First-principles data

Q: What does DFT (r2SCAN) give for monoclinic B3 Li3 Nd2 O9 (P2$_{1}$/c)?
A: The shear modulus is 46 GPa and the tensile modulus is 120 GPa.

Q: What does the study of a defect in HSE06 (with r2SCAN+rVV10's lattice and size correction) give for Si on B's site in Bi4B6O15 (C2/c)?
A: The HSE06 acceptor ionisation energy of the defect, measured from the top of the valence band is 3.92 eV, the HSE06 energy separation between the deepest defect level and the nearest band edge is 0.71 eV and the HSE06 depth of the Si donor level below the CBM is 0.71 eV.

Task: estimate the hybrid DFT (HSE06) result for tetragonal Cu2 Ge1 Te4 Zn1 (I$\bar{4}$2m).
Answer: calculated band-gap energy 0.4 eV

Q: What does r2SCAN+rVV10 give for a neutral vacancy on the Se sublattice (VSe) in cubic Se4 Tb3 (I$\bar{4}$3d) (Se-rich)?
A: The energy of formation is 3.6 eV.

Task: estimate the hybrid DFT (HSE06) result for orthorhombic Ba1 Cd2 O3 (Pmmn).
Answer: enthalpy of formation -1.6 eV atom⁻¹

Q: What does the study of adsorption in BEEF-vdW (on RPBE's structures) give for a (100)-oriented cubic B1 N3 Zr4 surface (Pm$\bar{3}$m)?
A: The BEEF-vdW ensemble uncertainty in the O adsorption energy is 0.26 eV.

Q: What does the study of doping limits (r2SCAN, against HSE06's band edges) give for SmGeO (R-3m)?
A: The Fermi-level limit for hole doping, measured upward from the top of the valence band is -1.69 eV and the E$_{CBM}$ − E$_{pin}$ for n-type doping is 0.13 eV.

Q: What does DFT (r2SCAN) give for Ca2Ni7 (R-3m)?
A: The surface energy of the most stable facet and termination is 0.92 J/m² and the electron work function for the energetically most favorable surface orientation and termination is 2.09 eV.

Task: estimate the DFT (r2SCAN) result for Nb4W3 (R-3m).
Answer: shear modulus 57 GPa and tensile modulus 159 GPa

Task: estimate the hybrid DFT (HSE06) result for monoclinic Na2 Se3 Zn2 (C2/c).
Answer: calculated band-gap energy 2.6 eV

Task: estimate the DFT (r2SCAN) result for a (10$\bar{1}$1)-oriented hexagonal Ir1 Mn3 Ta2 surface (P6$_{3}$/mmc).
Answer: specific surface energy 2.6 J/m²

Task: estimate the DFT (r2SCAN) result for orthorhombic Fe1 Re2 Si1 (Imm2) (remark: the magnetic order is undecided).
Answer: maximum local magnetic moment 2.11 Bohr magnetons, net magnetization 0.43 T and magnitude of the spin polarization at the Fermi level 4 %

Q: What does DFT (r2SCAN) give for the (011) surface of BaYAgSe3 (Cmcm)?
A: The specific surface energy is 0.5 J/m².

Q: What does DFT (r2SCAN) give for orthorhombic Hf1 Rh6 Y5 (Immm)?
A: The enthalpy of formation is -0.9 eV atom⁻¹.

Q: What does DFT (r2SCAN) give for a (0001)-oriented trigonal K1 Na1 O3 Te1 surface (P$\bar{3}$)?
A: The specific surface energy is 0.2 J/m².

Task: estimate the revTPSS result for tetragonal S3 Sc4 Si1 (I4/mmm).
Answer: magnetic moment 0.0 μB per atom

Q: What does r2SCAN with independent particles and HSE06's gap, at 589 nm give for hexagonal B1 O3 P1 Sr3 (P6$_{3}$/mmc) (gap: HSE06, wavelength: 589, thickness: 500)?
A: The refractive index at 589 nm (for photon energies below the direct gap) is 2.24 and the birefringence at 589 nm (if below the direct band gap) is 0.111.

Q: What does DFT (r2SCAN) give for monoclinic Ge3 Ho2 Pt9 (C2/c)?
A: The density is 16.39 g/cm^3, the energy relative to competing phases is 22 meV atom⁻¹ and the Fermi-level density of states is 0.32 per eV per atom.

Q: What does hybrid DFT (HSE06) give for tetragonal Ba1 O5 Si1 Sr2 (I4/mcm)?
A: The calculated E$_{g}$ (direct) is 5.43 eV.

Q: What does DFT (r2SCAN) give for monoclinic yttrium digermanate (C2/m)?
A: The magnetic moment is 0.0 μB per atom.

Task: estimate the hybrid DFT (HSE06) result for trigonal Sb2 Sn1 Te3 (P3m1).
Answer: calculated E$_{g}$ (direct) 0.08 eV and bandgap calculated with spin–orbit coupling (SOC) 0.08 eV

Task: estimate the r2SCAN+rVV10 result for a (0001)-oriented trigonal Cu2 Ga1 Y3 surface (P$\bar{3}$m1).
Answer: workfunction 3.0 eV

Task: estimate the DFT (r2SCAN) result for the (110) surface of AgMg2GaS4 (Pmn21).
Answer: VBM depth below vacuum 6.1 eV

Task: estimate the DFT (r2SCAN) result for the (100) surface of PdAsS (P213).
Answer: specific surface energy 0.5 J/m²

Task: estimate the DFT-PBEsol result for cubic B1 Hf4 N3 (Pm$\bar{3}$m).
Answer: magnetic moment 0.0 μB per atom

Task: estimate the DFT (r2SCAN) result for orthorhombic Ga1 Sc2 Te1 (Cmcm).
Answer: magnetic moment 0.0 μB per atom

Task: estimate the DFT (r2SCAN) result for orthorhombic Ni1 Sc1 Si3 (Cmmm).
Answer: atomic volume 15 Å³/atom

Task: estimate the r2SCAN+rVV10 result for hexagonal strontium digallide (P6/mmm).
Answer: elongation of the equilibrium crystal shape 1, Wulff shape flatness 1.06, Wulff-averaged surface energy 0.985 J/m², energy of formation for a particle 5 nanometres in size -0.402 eV atom⁻¹ and ECS sphericity 0.92

Task: estimate the optB86b-vdW result for rhombohedral As1 Te2 Ti2 (R$\bar{3}$m).
Answer: atomic volume 23 Å³/atom

Q: What does r2SCAN+U give for a neutral O vacancy in pyroxmangite (MnSiO3) (P-1) (O-rich)?
A: The energy of formation is 5.5 eV.

Q: What does r2SCAN+rVV10 give for tetragonal K3 Na1 Se8 Sn3 (P4/nbm)?
A: The calculated band-gap energy is 1.8 eV.
Experiment gives K3 Na1 Se8 Sn3 (tetragonal) a band gap of 2.2 eV.

Q: What does HSE06 with independent particles, at long wavelengths give for InGaO$_{3}$ II (wavelength: 280)?
A: The static refractive index (HSE06, independent-particle approximation) is 1.90 and the long-wavelength birefringence in the independent-particle approximation with HSE06 bands is 0.024.